First-principles data

According to DFT-HSE06, oxygen vacancy in amorphous tin–zinc oxide (Sn:Zn atomic ratio 1:2) (24 sampled sites that can trap electrons, Fermi level at the conduction band minimum) (remark: a learned potential made the glass; not checked against measurements) has a fraction of sites for which q = 0 is the stable charge state of 58 % and a fraction of sites for which q = +2 is the stable charge state of 42 %.